formula  space group  case  functional  remark  total magnetic moment per cell [μB]  maximum local spin moment [μB]
CsLiH4SO5  Cm  neutral H vacancy (site 2 of 3), 24-atom cell  r2SCAN  -  1  0.234
GeCrTe3  -  Al_Ge in a sheet, 1 of 6 replaced  PBEsol  doubtful: the moment doesn't fit the electron count, so bands are partly filled on this k-mesh  18  2.790
ordered Si0.5Ge0.5  Pmc21  V_Si (q = 0) (next to 3 Ge and 1 Si), calculated in a cell of 24 atoms  MS2  doubtful  0.107  0.006
ordered Hf0.5Zr0.5GeO4  I-4  Ga_Ge (site 2 of 2), doped with 12.5% gallium  r2SCAN  -  0.999  0.101
Lu4S5O  C2  As_S (site 3 of 3), doped with 5% arsenic  r2SCAN  -  1  0.392
In2Si2O7  C2/m  N_O (site 2 of 3), doped with 4.76% nitrogen  PBEsol  -  1  0.499
ordered Mg0.5Zn0.5O  P3m1  Mn_Zn, 1-in-9 doping, with +3% equibiaxial strain parallel to (0001)  PBEsol  -  5.001  4.312
hexagonal Na3Sb  -  V_Na (q = 0) (11-fold site), calculated in a cell of 24 atoms  PBEsol  doubtful  0.071  0.005
LaBN2  P-1  B_i (q = 0), calculated in a cell of 24 atoms  PBE  -  1  0.419
ordered Ga0.5Al0.5As0.5Sb0.5  P3m1  O_As (next to 4 Al), doped with 25% oxygen  PBEsol  doubtful  0.303  0.019
ordered WS1.25Se0.75  Cm  Sb_W (site 2 of 4), doped with 12.5% antimony  r²SCAN+D3(BJ)  -  1  0.252
InP  -  V_In (q = 0), calculated in a cell of 32 atoms  PBE  doubtful: the moment doesn't fit the electron count, so bands are partly filled on this k-mesh  1.889  0.197